Simulation summary

1. C₁₂H₁₀CoN₈ in P1̄: r2SCAN+rVV10 bulk elastic modulus 16 GPa
2. Zr₂NiRh in Amm2: r²SCAN shear modulus G 36.0 GPa, elastic modulus (E) 100 GPa, Poisson's ratio 0.39, mass per unit volume 8.21 g/cm^3, bulk modulus −V(∂P/∂V) 157 GPa, A_U 1.1